[r2SCAN+rVV10//rev-vdW-DF2] AlH3(N(CH3)3) adsorbed on Ru(0001) precovered with 2.5 acac per nm², 1.59 nm² cell, acac: acetylacetonate (remark: the same calculation in rev-vdW-DF2 missed its lab check on clean surfaces; it may split as it lands; the clean surface's cell may differ in width): adsorption energy difference from the bare surface (positive if weaker) = 1.08 eV
[RPBE//rev-vdW-DF2] SiH₃CH₃ on Ni-terminated δ-Ni₂Si(100) (b < a < c setting) with 5.7 Cl nm⁻² preadsorbed, simulation cell of 1.05 nm² in the surface plane (remark: the same calculation in rev-vdW-DF2 missed its lab check on clean surfaces; it may split as it lands): adsorption energy difference from the bare surface (positive if weaker) = 0.52 eV
[optB88-vdW//rev-vdW-DF2] atomic N on acac-precovered Mo(110) (2.3 acac/nm²), 1.75 nm² cell, acac: acetylacetonate (remark: the same calculation in rev-vdW-DF2 missed its lab check on clean surfaces; the layer has a lower arrangement that the search missed; the clean surface's cell may differ in width): adsorption energy difference from the bare surface (positive if weaker) = 0.09 eV
[optB88-vdW//rev-vdW-DF2] atomic H adsorbed on Al/Ni-terminated NiAl(110) precovered with 2.4 acac per nm², 1.64 nm² cell, acac: acetylacetonate (remark: the same calculation in rev-vdW-DF2 missed its lab check on clean surfaces; the layer rearranges into a lower form than its reference; the clean surface's cell may differ in width): adsorption energy difference from the bare surface (positive if weaker) = -0.10 eV